When L10 NiFe [P4/mmm] (+1.5% biaxial strain in the (001) plane, other dimensions held) is calculated with AM05, the mean density of states in a window of roughly ±0.2 eV centred on EF is 0.661 states/eV per atom, the average electron speed at the Fermi level is 4.480 10⁵ m/s, the spin polarisation of the electronic states near the Fermi level is -49.00 % and the largest on-site spin moment is 2.626 Bohr magnetons. In experiments on unstrained Fe0.5Ni0.5 (alloy, Fm-3m), the ordered moment is 2.6 μB (for Fe, neutron diffraction and magnetometry). When ScCu₂ [I4/mmm] is calculated with LDA, the mean density of states in a window of roughly ±0.2 eV centred on EF is 0.375 states/eV per atom and the average electron speed at the Fermi level is 5.121 10⁵ m/s. When AgO₂ [Cmcm] is calculated with optB86b-vdW, the mean density of states in a window of roughly ±0.2 eV centred on EF is 0.690 states/eV per atom. When In [Pm3̄m] is calculated with r2SCAN, the mean density of states in a window of roughly ±0.2 eV centred on EF is 0.523 states/eV per atom and the average electron speed at the Fermi level is 13.74 10⁵ m/s.